Calculated properties

With DFT-r2SCAN, we obtain for La3As2Se (Immm, #71) a shear modulus of 42 GPa and a Young's modulus of 106 GPa.
With r²SCAN+rVV10, we obtain for SnPbTl8Te6 (I4/m, #87) a shear modulus of 18 GPa and a Young's modulus of 46 GPa.